DFT results

We ran r2SCAN on a Ga atom (bonded to 5 O; 3.73 Å from the defect) at interstitial H (charge +1; as a hydroxyl; nearest metals Zn at 2.4 Å, In at 2.5 Å, Zn at 2.7 Å, In at 2.8 Å and Ga at 2.8 Å) in amorphous mixed oxide of indium, gallium and zinc in the atomic proportions 3:1:2 (remark: not checked against measurements; a learned potential made the glass; without the cell's charged background, about 0.2 eV higher per unit of positive charge; with the core hole its sign may differ) and found that its initial-state Ga 1s binding-energy shift (relative to its element's mean in the defect-free film) is -0.28 eV and its initial-state Ga 1s binding-energy shift (relative to the same atom without the defect) is 0.01 eV.
When WF6 on mixed terminal-Cl/bridging-OH chlorinated α-Al2O3(0001) at 5.1 and 5.1 per nm² respectively (adsorbed as the whole molecule, 0.73 per square nanometre) is calculated with r2SCAN+rVV10 (remark: at best metastable, as a reacted form is lower in r2SCAN+rVV10), the shortest hydrogen bond (O-H···F, from the surface's H to the acceptor) is 2.11 Å and the largest change in W-F bond length on adsorption is 0.035 Å.
When a manganese atom occupying a hafnium lattice site (Mn_{Hf}) in hafnon (hafnium(IV) silicate) (charge +2, spin 5/2, about Cs symmetry, nucleus: Mn with 6 O at 1.85 to 2.07 Å, part of the defect and with the most spin) is calculated with r2SCAN on HSE06 geometries (remark: not checked against measurements), the quadrupole coupling eQVzz/h of ⁵⁵Mn is 24.7 MHz.
When a substitutional carbon defect (C_Si) near the SiO2-on-SiC interface (4H polytype, (11-20) plane) (z = 0.6 Å into a-SiO2 (z = 0 at interface 2), bonding neighbors: 1 C, 3 O) is calculated with TASK (remark: one site in one model; involves a charge that breaks a bond of the interface's own; the same calculation in HSE06 missed its lab check), the effective correlation energy U (charge 0) is 1.71 eV.